Crystal, Space group, System, Functional, Remark, Zn 2p core-electron binding energy shift (ΔCEBE) relative to the pristine lattice [eV]
ZnGaInO4, "P2/m, monoclinic", "vanadium atom occupying a Ga lattice site, Ga and Zn ordered in rows, charge +2, atom: Zn with 5 O at 1.96 to 2.27 Å, 3.4 Å from the defect", HSE06 ΔSCF on r2SCAN geometries, "such values missed their lab check, which had only other elements", 0.85